## HfNiSi2 (space group Pmn21), +2.25% biaxial strain in the (001) plane
r2SCAN results
D(E) averaged from about 0.2 eV below to about 0.2 eV above E$_{F}$: 0.276 states/eV per atom

## CoRu$_{7}$ (space group #47), under biaxial strain of +0.8% in the (001) plane
PBE results
D(E) averaged from about 0.2 eV below to about 0.2 eV above E$_{F}$: 1.226 states/eV per atom
spin polarization around the Fermi energy: -6.90 %
maximum local spin moment: 1.105 Bohr magnetons
strain energy: 3.014 meV atom⁻¹
direction-averaged in-plane stress σ$_{ip}$ (positive for tension): 4.705 GPa

## Ta$_{2}$GeTe (space group #44), under biaxial strain of -3% in the (010) plane
TPSS results
D(E) averaged from about 0.2 eV below to about 0.2 eV above E$_{F}$: 0.238 states/eV per atom
average Fermi velocity: 3.495 10⁵ m/s

## SnNiBaTe$_{4}$ (space group #82), under biaxial strain of -0.75% in the (001) plane
vdW-DF results
D(E) averaged from about 0.2 eV below to about 0.2 eV above E$_{F}$: 0.455 states/eV per atom